Computed values

ZnBa₃ON₂ (No. 123), Li_Zn | DD-RSH-CAM | transition level ε(0/1-) measured from the VBM: 0.83 eV | transition level ε(0/1-) measured down from the CBM: 0.94 eV
CdAg₂GeTe₃Se (No. 8), Sb_Ge, in the growth that favours it most | r2SCAN+rVV10 with HSE06 band edges | defect formation energy E^f for a mid-gap Fermi level: 1.03 eV
Sn₂Ba₆NF (No. 225), (111) slab, outermost layer Ba₃Sn, subsurface N | r2SCAN+rVV10 | WF: 2.31 eV
BaZrO3 (Imma), (010) surface, ending in ZrO2 over BaO, from the bulk band edges | HSE06 | EA: 1.60 eV
(NiₓCo₁₋ₓ)₂GeO₄ (x = 0.75) (No. 227), random solid solution | r2SCAN+U | average sphere-integrated spin moment magnitude per Co atom: 2.61 μ_B | average sphere-integrated spin moment magnitude per Ni atom: 1.70 μ_B | average sphere-integrated spin moment magnitude per O atom: 0.07 μ_B
AlSiP₃ (No. 62), V_Al×, Al-rich | r²SCAN | defect formation energy: 3.63 eV
ZnAl2GeN4 (I-42m), Al on Ge's site, in equilibrium with the phases into which the crystal would decompose | r2SCAN with HSE06 band edges (remark: further charges may be stable) | formation energy in the +1 charge state with the Fermi level at the valence band maximum: 2.30 eV | formation energy in the 0 charge state with the Fermi level at the valence band maximum: 2.26 eV | formation energy in the -1 charge state with the Fermi level at the valence band maximum: 3.08 eV
rhombohedral GeSb₂Te₄, V_Te, site 6c at 0 0 0.13, in the growth that favours it most | r2SCAN+rVV10 with HSE06 band edges (remark: further charges may be stable) | formation energy in the +2 charge state with the Fermi level at the valence band maximum: 1.38 eV | formation energy in the +1 charge state with the Fermi level at the valence band maximum: 1.55 eV | formation energy in the 0 charge state with the Fermi level at the valence band maximum: 1.57 eV
MgBaF₄ (No. 36), (110) slab, outermost layer F, subsurface Mg | r²SCAN | occupied surface-state energy relative to the VBM: 0.32 eV | surface LUMO depth below the bulk conduction band minimum: 0.54 eV | mean in-plane tensile surface stress: 0.9 N/m
BeGeAsP (No. 24), (001) slab, outermost layer a half layer of As, subsurface BeGe, from the bulk band edges | HSE06 | valence band maximum below the vacuum level: 5.69 eV
Mg3TeO6 (R3), Li on Mg's site, site 3a at 0 0 0.49 | r2SCAN with HSE06 band edges (remark: further charges may be stable) | transition level ε(0/1-) measured from the VBM: 1.81 eV | transition level ε(0/1-) measured down from the CBM: 3.22 eV
GaAgTeS (No. 24), (011) slab, outermost layer S, subsurface Ga, from the bulk band edges | HSE06 | EA: 4.40 eV